First-principles data

When In-site Mo complexed with interstitial O ($\mathrm{Mo_{In}}$–$\mathrm{O_{i}}$) in bixbyite indium(III) oxide (charge state +1, C1 symmetry) is calculated with PBEsol at r2SCAN's lattice, the O–Mo bond length at the defect is 1.806 Å. We ran r2SCAN+rVV10 on an O atom (in ClMoO2; bonded to Mo; accepting 2 H bonds from N; one of 2 alike) of the adsorbed product of the step N-H* + MoO2Cl2 → N-MoO2Cl* + HCl on θ-TaN(0001), with a full layer of NH in the places of the next N (coverage 1.12 per nm²) (remark: an idealized termination; the program warned about the relaxation's electronic state; the product may have lower forms) and found that its r(O-Mo) is 1.71 Å, its smallest hydrogen–acceptor separation in hydrogen bonds donated to this atom by nitrogen is 2.19 Å and its height above the topmost non-hydrogen atom of the adsorbate-free surface is 2.5 Å.